{"compound": "wurtzite GaN", "system": "S_N center, charge state +1, free-carrier scattering neglected, defect concentration 1 × 10²⁰ cm⁻³, directionally averaged", "method": "r2SCAN + T-matrix and Boltzmann transport", "remark": "this method missed its lab check on dopants that give free carriers; the defect's scattering is probably a little low", "lattice thermal conductivity at 300 K (free paths limited by boundaries to 20 nm) [W/(m K)]": 17.5, "lattice thermal conductivity at 300 K (free paths limited by boundaries to 100 nm) [W/(m K)]": 41.8, "lattice thermal conductivity at 300 K (free paths limited by boundaries to 1000 nm) [W/(m K)]": 90.2}
{"compound": "β-Si3N4", "space_group": "P63/m", "system": "(Si_N–v_N) defect complex, energetically preferred configuration in each charge state", "method": "r2SCAN meta-GGA", "remark": "not checked against measurements", "relaxation volume (charge -2, Fermi level at the valence band top) [Å³]": 10.9, "relaxation volume (charge -2, Fermi level at the conduction band bottom) [Å³]": 6.3, "slope of the formation energy with tensile biaxial strain in the (001) plane (charge -2, Fermi level at the valence band top) [meV/%]": -114, "slope of the formation energy with tensile strain under uniaxial stress along [100] (charge -2, Fermi level at the valence band top, minimum over orientations) [meV/%]": -148, "slope of the formation energy with tensile strain under uniaxial stress along [100] (charge -2, Fermi level at the valence band top, maximum over orientations) [meV/%]": 131}